Calculations on NbPd2P2 (space group P-3m1) with PET-OMat-S (machine-learned potential) yield an E_form of -0.5 eV atom⁻¹.

With PET-OMAD-S (machine-learned potential), we obtain for trigonal RhNaKRbH6 (space group P3m1, #156) an E_form of -0.4 eV atom⁻¹.

With MACE-MPA-0 (machine-learned potential), we obtain for monoclinic LiO2Cl (space group C2/c, #15) an E_form of -0.9 eV atom⁻¹.

Calculations on rhombohedral YTeF (space group R-3m, #166) with PET-MAD-S 1.6 (machine-learned potential) yield an E_form of -2.9 eV atom⁻¹.

With TM, we obtain for tetragonal Al2In2AsP3 (space group P-4m2, #115) an E_form of -0.3 eV atom⁻¹.

Calculations on chalcopyrite copper indium selenide with r2SCAN+SOC yield an E_form of -0.6 eV atom⁻¹. As measured, it has a formation enthalpy of -200 kJ/mol.

With PET-OMAD-S (machine-learned potential), we obtain for orthorhombic Al3P2As (space group Pmn21, #31) an E_form of -0.5 eV atom⁻¹.

Calculations on tetragonal Mg-Y-Zn-Pb compound MgYZn2Pb (space group I-4m2, #119) with OFR2 yield an E_form of -0.3 eV atom⁻¹.

With GGA-PBEsol, we obtain for tetragonal TlHCl (space group I4/mmm, #139) an E_form of -0.6 eV atom⁻¹.

With r2SCAN+D3(BJ), we obtain for monoclinic hafnium tin sulfide Hf2SnS6 (space group C2/m, #12) an E_form of -1.4 eV atom⁻¹.

Calculations on TaV2Ir3Rh3Zn3 (space group Imm2) with MACE-MPA-0 (machine-learned potential) yield an E_form of -0.5 eV atom⁻¹.

With LAK, we obtain for cubic magnesium hexafluorostannate (space group Fm-3m, #225) an E_form of -3.3 eV atom⁻¹.

Calculations on Mg2RuGa (space group P63/mmc) with MACE-MPA-0 (machine-learned potential) yield an E_form of -0.2 eV atom⁻¹.

Calculations on tetragonal In2AgPSe2 (space group I-4m2, #119) with HSE yield an E_form of -0.5 eV atom⁻¹.

Calculations on RbK2InCl4 (space group P2/m) with HSE yield an E_form of -1.8 eV atom⁻¹.

With revTPSS, we obtain for L11 AgPd (remark: doubtful: it includes the strain energy of another functional's geometry) an E_form of -0.1 eV atom⁻¹.

Calculations on K2Sb2SSe3 (space group P1) with HSE yield an E_form of -0.8 eV atom⁻¹.

With rVV10, we obtain for monoclinic VNaOCl4 (space group C2, #5) an E_form of -1.7 eV atom⁻¹.

Calculations on Mg2Cu3Ge (space group R-3m) with GGA-PBEsol yield an E_form of -0.2 eV atom⁻¹.

Calculations on InGa2AlAs4 (space group P3m1) with DFT-LDA (remark: doubtful: it includes the strain energy of another functional's geometry) yield an E_form of -0.3 eV atom⁻¹.

Calculations on CrRu2In (space group R-3m) with MACE-MPA-0 (machine-learned potential) (remark: not the ground state) yield an E_form of 0.1 eV atom⁻¹.

With PET-OMat-S (machine-learned potential), we obtain for WAlC2 (space group P3m1) an E_form of 0.3 eV atom⁻¹.

Calculations on tetragonal CdCs2Cl2Br2 (space group I4/mmm, #139) with SOGGA yield an E_form of -1.6 eV atom⁻¹.

Calculations on tetragonal manganese gallium germanide Mn2GaGe (space group I4mm, #107) with GGA-PBEsol yield an E_form of -0.2 eV atom⁻¹.